Computed values

| Crystal | Case | Theory | Remark | Result |
|---|---|---|---|---|
| bare TiN(100) | reaction RuCp2 → C10H9Ru* + H* (by C-H scission, with the H going to the surface's N; RuCp2 = bis(cyclopentadienyl)ruthenium) at a full inhibitor layer of bis(dimethylamino)dimethylsilane (bound by SiMe2(NMe2)2 → SiC4H12N* + C2H6N*; 1.1 per nm²), 1.78 nm² cell, gas at 10 Pa | transition-state theory on optB88-vdW//r2SCAN+rVV10 | not checked against measurements; its electronic state is in doubt; with estimated vibrations | decadic logarithm of the rate coefficient in s⁻¹ for reaction out of the adsorbed state at 250 °C -1.5 |
| amorphous SiO<sub>2</sub> with 4.1 OH per 100 Å² of surface | reaction MoF6 → MoF5* + F* at a full inhibitor layer of butylphosphonic acid (bound by BuPO3H2 + OH* → PC4H10O3* + H2O; 3.4 per nm²), 1.45 nm² cell, gas at 10 Pa | transition-state theory on rev-vdW-DF2//r2SCAN+rVV10 | not checked against measurements; an unconfirmed saddle; one patch of a glass that a learned potential made; the slab has a lower form; with estimated vibrations | decadic logarithm of the rate coefficient in s⁻¹ for reaction out of the adsorbed state at 400 °C -0.2 |
| bare (110) face of molybdenum | reaction AlEt3 → AlEt2* + Et* (AlEt3 = triethylaluminium) at a full inhibitor layer of aniline (bound by aniline → C6H6N* + ½ H2; 2.6 per nm²), 1.54 nm² cell, gas at 10 Pa | transition-state theory on rev-vdW-DF2//r2SCAN+rVV10 | not checked against measurements; an upper limit; from a constrained structure, not a true saddle; the inhibitors move aside, over an unknown barrier; the true top may be higher; with estimated vibrations | decadic logarithm of the rate coefficient in s⁻¹ for reaction out of the adsorbed state at 250 °C -15.9 |
| Cu2O(100) with 5.6 bridging OH per nm² (a model of copper's native oxide) | reaction [C6H6N]* + Ru(EtCp)2 → EtCp* + [C6H6N]Ru(EtCp) (Ru(EtCp)2 = bis(ethylcyclopentadienyl)ruthenium) at a full inhibitor layer of aniline (bound by aniline + OH* → C6H6N* + H2O; 4.2 per nm²), 1.43 nm² cell, gas at 10 Pa | transition-state theory on optB88-vdW//r2SCAN+rVV10 | not checked against measurements; a surface atom is drawn up, over an unknown barrier; from a constrained structure, not a true saddle; with estimated vibrations | decadic logarithm of the rate coefficient in s⁻¹ for reaction out of the adsorbed state at 250 °C -35.8 |
| amorphous Si<sub>3</sub>N<sub>4</sub> with 4.3 NH<sub>2</sub> and 4.3 NH per 100 Å² of surface | reaction N-H* + RuCpEt(CO)2 → N-RuEt(CO)2* + CpH (RuCpEt(CO)2 = dicarbonyl(cyclopentadienyl)(ethyl)ruthenium) at a full inhibitor layer of acetic acid (bound by AcOH + NH2* → C2H3O2* + NH3; 4.3 per nm²), less one molecule per cell,, 1.16 nm² cell, gas at 10 Pa | transition-state theory on rev-vdW-DF2//r2SCAN+rVV10 | not checked against measurements; its edge-sharing tetrahedra may be unusually reactive; one patch of a glass that a learned potential made; the slab has a lower form; with estimated vibrations | decadic logarithm of the rate coefficient in s⁻¹ for reaction out of the adsorbed state at 250 °C -10.4 |
| bare (0001) face of ruthenium | reaction [C7H5O]* + Ru(tmm)(CO)3 → [C7H5O]Ru(tmm)(CO)2* + CO (Ru(tmm)(CO)3 = tricarbonyl(trimethylenemethane)ruthenium) at a full inhibitor layer of benzaldehyde (bound by benzaldehyde → C7H5O* + ½ H2; 2.5 per nm²), less one molecule per cell,, 1.57 nm² cell, gas at 10 Pa | transition-state theory on optB88-vdW//r2SCAN+rVV10 | not checked against measurements; with estimated vibrations | decadic logarithm of the rate coefficient in s⁻¹ for reaction out of the adsorbed state at 250 °C -2.8 |
| amorphous TiO<sub>2</sub> (4.1 OH per nm²) with Ru(tmm)(CO)<sub>3</sub> chemisorbed as O-Ru(CO)<sub>3</sub>(tmm·H)* via H transfer from O-H* to the tmm ligand | reaction Ru(CO)3(tmm·H)* + H2 → Ru(CO)2(tmm·H)(H2)* + CO, 1.46 nm² cell, gas at 10 Pa | transition-state theory on optB88-vdW//r2SCAN+rVV10 | not checked against measurements; a lower path may exist; one patch of a glass that a learned potential made; with estimated vibrations | decadic logarithm of the rate coefficient in s⁻¹ for reaction out of the adsorbed state at 250 °C -2.4 |
| amorphous InGaZnO4 with 6.9 OH per nm² | reaction O-H* + Ru(tmm)(CO)3 → O-Ru(CO)3(tmm·H)* (Ru(tmm)(CO)3 = tricarbonyl(trimethylenemethane)ruthenium) at a full inhibitor layer of butanethiol (bound by BuSH + OH* → C4H9S* + H2O; 5.2 per nm²), less one molecule per cell,, 1.16 nm² cell, gas at 10 Pa | transition-state theory on optB88-vdW//r2SCAN+rVV10 | not checked against measurements; a higher saddle may lie on the way; from a constrained structure, not a true saddle; one patch of a glass that a learned potential made; the slab has a lower form; with estimated vibrations | decadic logarithm of the rate coefficient in s⁻¹ for reaction out of the adsorbed state at 250 °C -15.7 |
| bare (0001) face of cobalt | reaction [C5H14NSi]* + Hf(NMe2)4 → NMe2* + [C5H14NSi]Hf(NMe2)3* (Hf(NMe2)4 = tetrakis(dimethylamido)hafnium) at a full inhibitor layer of (dimethylamino)trimethylsilane (bound by SiMe3(NMe2) → SiC5H14N* + ½ H2; 2.0 per nm²), less one molecule per cell,, 1.47 nm² cell, gas at 10 Pa | transition-state theory on optB88-vdW//r2SCAN+rVV10 | not checked against measurements; a structure isn't fully relaxed; from a constrained structure, not a true saddle; with estimated vibrations | decadic logarithm of the rate coefficient in s⁻¹ for reaction out of the adsorbed state at 250 °C -9.8 |
| 2×1-reconstructed Si(100) with both atoms of each dimer terminated by one H apiece | reaction SiMe3(NMe2) → SiMe3* + NMe2* (opening one of the surface's Si-Si bonds; SiMe3(NMe2) = (dimethylamino)trimethylsilane), 1.18 nm² cell, gas at 10 Pa | transition-state theory on optB88-vdW//r2SCAN+rVV10 | r2SCAN+rVV10 missed its lab check on sticking probabilities; with estimated vibrations | decadic logarithm of the rate coefficient in s⁻¹ for reaction out of the adsorbed state at 250 °C -9.1 |
| amorphous HfO<sub>2</sub> with 6.7 OH per 100 Å² of surface | reaction Ru(tmm)(CO)3 → Ru(tmm)(CO)2* + CO (Ru(tmm)(CO)3 = tricarbonyl(trimethylenemethane)ruthenium) at a full inhibitor layer of acetylacetone (enol) (bound by Hacac + OH* → C5H7O2* + H2O; 3.3 per nm²), 1.19 nm² cell, gas at 10 Pa | transition-state theory on rev-vdW-DF2//r2SCAN+rVV10 | not checked against measurements; from a constrained structure, not a true saddle; one patch of a glass that a learned potential made; with estimated vibrations | decadic logarithm of the rate coefficient in s⁻¹ for reaction out of the adsorbed state at 250 °C -26.9 |
| bare (110) face of tungsten | reaction [S]* + HfCp2Cl2 → Cl* + [S]Hf(C5H5)2Cl* (HfCp2Cl2 = dichlorobis(cyclopentadienyl)hafnium) at a full inhibitor layer of butanethiol (bound by BuSH → C4H9* + S* + ½ H2; 2.7 per nm²), 1.48 nm² cell, gas at 10 Pa | transition-state theory on optB88-vdW//r2SCAN+rVV10 | not checked against measurements; from a constrained structure, not a true saddle; with estimated vibrations | decadic logarithm of the rate coefficient in s⁻¹ for reaction out of the adsorbed state at 250 °C 2.5 |
| bare (111) face of copper | reaction [C2H5O]* + HfCl4 → Cl* + [C2H5O]HfCl3 at a full inhibitor layer of ethanol (bound by EtOH → C2H5O* + ½ H2; 4.7 per nm²), 1.48 nm² cell, gas at 10 Pa | transition-state theory on rev-vdW-DF2//r2SCAN+rVV10 | not checked against measurements; a lower path may exist; from a constrained structure, not a true saddle; the top may be a constrained point on the way into the layer; with estimated vibrations | decadic logarithm of the rate coefficient in s⁻¹ for reaction out of the adsorbed state at 250 °C 9.4 |
| amorphous Si<sub>2</sub>N<sub>2</sub>O (1.7 NH<sub>2</sub>/nm², 3.4 OH/nm², 3.4 NH/nm²) | reaction O-H* + Ru(EtCp)2 → O-Ru(EtCp)* + EtCpH (Ru(EtCp)2 = bis(ethylcyclopentadienyl)ruthenium), 1.18 nm² cell, gas at 10 Pa | transition-state theory on HSE06-D3(BJ)//r2SCAN+rVV10 | r2SCAN+rVV10 missed its lab check on sticking probabilities; its edge-sharing tetrahedra may be unusually reactive; one patch of a glass that a learned potential made; the slab has a lower form | decadic logarithm of the rate coefficient in s⁻¹ for reaction out of the adsorbed state at 250 °C -9.7 |
| amorphous Al<sub>2</sub>O<sub>3</sub> with 7.2 OH per 100 Å² of surface | reaction O-H* + MoO2Cl2 → O-MoO2Cl* + HCl at a full inhibitor layer of 1,2-ethanedithiol (bound by ethanedithiol + OH* → C2H5S2* + H2O; 2.7 per nm²), less one molecule per cell,, 1.11 nm² cell, gas at 10 Pa | transition-state theory on optB88-vdW//r2SCAN+rVV10 | not checked against measurements; one patch of a glass that a learned potential made; the slab has a lower form; with estimated vibrations | decadic logarithm of the rate coefficient in s⁻¹ for reaction out of the adsorbed state at 400 °C 5.0 |
| amorphous Ta<sub>2</sub>O<sub>5</sub> with 4.7 OH per 100 Å² of surface | reaction Ru(tmm)(CO)3 → Ru(tmm)(CO)2* + CO (Ru(tmm)(CO)3 = tricarbonyl(trimethylenemethane)ruthenium) at a full inhibitor layer of bis(dimethylamino)dimethylsilane (bound by SiMe2(NMe2)2 + H* → SiC4H12N* + C2H7N; 3.1 per nm²), less one molecule per cell,, 1.27 nm² cell, gas at 10 Pa | transition-state theory on ωB97M-V//r2SCAN+rVV10 | not checked against measurements; one patch of a glass that a learned potential made; other bonds change too; the slab has a lower form; with estimated vibrations | decadic logarithm of the rate coefficient in s⁻¹ for reaction out of the adsorbed state at 250 °C -2.4 |